Simulation summary

Within GGA-PBEsol, Cd4HgSeTe4 (space group I-4m2, no. 119) is found to have a bulk elastic modulus of 43 GPa.

ZnTiO3 (space group Cmc2_1, no. 36) was studied in rigid-ion Morse (force field) (remark: doubtful: it relaxed to a cell whose proportions differ from the given one's by over 8%), where its bulk elastic modulus equals 180 GPa.

Within SevenNet-l3i5 (machine-learned potential), Sr2NiSi3 (space group Pmm2) is found to have a bulk elastic modulus of 61 GPa.

Ru3GeSi2 (space group P4/mmm, no. 123) was studied in GGA-PBEsol, where its bulk elastic modulus equals 263 GPa.

Within r²SCAN, Cs3RbH4Se4 (space group P1, no. 1) is found to have a bulk elastic modulus of 10 GPa.

AgZn2AlSeS3 (space group Cm, no. 8) was studied in GGA-PBEsol, where its bulk elastic modulus equals 73 GPa.

Within GGA-PBEsol, ordered Al2Se1.5S1.5 (space group P1, no. 1) is found to have a bulk elastic modulus of 31 GPa.

Within GGA-PBEsol, Ru3CuSi2 (space group P4/mmm) is found to have a bulk elastic modulus of 251 GPa.

AgZn3InSe5 (space group P1, no. 1) was studied in MACE-MPA-0 (machine-learned potential), where its bulk elastic modulus equals 50 GPa.

CuBS2 (space group P21) was studied in GGA-PBEsol, where its bulk elastic modulus equals 73 GPa.

Y2SbO2 (space group I4/mmm, no. 139) was studied in r²SCAN, where its bulk elastic modulus equals 80 GPa.

Within PET-OMAD-S (machine-learned potential), ZrRhSb (space group F-43m) is found to have a bulk elastic modulus of 132 GPa.

Within GGA-PBEsol, SrScAgTe3 (space group Cmcm, no. 63) is found to have a bulk elastic modulus of 44 GPa.

Hf3NbRu2Zn2 (space group I4mm, no. 107) was studied in GGA-PBEsol, where its bulk elastic modulus equals 167 GPa.

Within GGA-PBEsol, TaTiHfNb3Si4 (space group Pm, no. 6) is found to have a bulk elastic modulus of 193 GPa.

Within GGA-PBEsol, Cd2PtO4 (space group Pbam, no. 55) is found to have a bulk elastic modulus of 159 GPa.